Calculated properties

| Compound | Case | Theory | Remark | Energy to press the molecule through the layer, relative to the gas [eV] |
|---|---|---|---|---|
| AlH(CH3)2 adsorbed on Al/Sc-terminated Al3Sc(111) precovered with 8.6 CH3 per nm² | 1.16 nm² cell | RPBE//rev-vdW-DF2 | a rough estimate, and no saddle; the path's top lies elsewhere | 1.80 |
| SiH4 adsorbed on Si-terminated TaSi2(10-12) precovered with 7.9 Br per nm² | 1.53 nm² cell | RPBE//rev-vdW-DF2 | the layer has a lower arrangement that the search missed; may include a further rebuilding of the surface; a rough estimate, and no saddle; the path's top lies elsewhere | 2.28 |
| SiH3CH3 adsorbed on Si-terminated Mo3Si(110) precovered with 5.9 I per nm² | 1.35 nm² cell | rev-vdW-DF2 | a rough estimate, and no saddle; the path's top lies elsewhere | 1.21 |
| SiH2Cl2 on Co/Si-terminated CoSi(100) with 8.5 preadsorbed Cl atoms/nm² | 1.17 nm² cell | rev-vdW-DF2 | a rough estimate, and no saddle | 0.86 |
| MoF5 adsorbed on Si-terminated tetragonal MoSi2(112) precovered with 6.5 CH3 per nm² | 1.24 nm² cell | RPBE//rev-vdW-DF2 | the layer has a lower arrangement that the search missed; may include a further rebuilding of the surface; a rough estimate, and no saddle | 1.52 |
| Al(C2H5)3/θ-CuAl2(001) (Al termination, I precoverage 6.2 nm⁻²) | 1.46 nm² cell | RPBE//rev-vdW-DF2 | a rough estimate, and no saddle | 3.25 |
| N(CH3)2-precovered Mo(110) (4.5 N(CH3)2 per nm²) with adsorbed Al(CH3)3 | 1.12 nm² cell | RPBE//rev-vdW-DF2 | a rough estimate, and no saddle | 2.62 |
| IrF6 adsorbed on Ir(211) precovered with 11.0 F per nm² | 1.09 nm² cell | rev-vdW-DF2 | a rough estimate, and no saddle; the path's top lies elsewhere | 0.12 |
| Pt(CH2CHCH2)2 adsorbed on Si-terminated PtSi(011) (axes b < a < c) carrying 5.7 preadsorbed I per nm² | 1.58 nm² cell | rev-vdW-DF2 | a rough estimate, and no saddle | 0.99 |
| H2 adsorbed on Al/Rh-terminated RhAl(110) precovered with 13.8 H per nm² | 1.01 nm² cell | r2SCAN+rVV10//rev-vdW-DF2 | a rough estimate, and no saddle | 0.12 |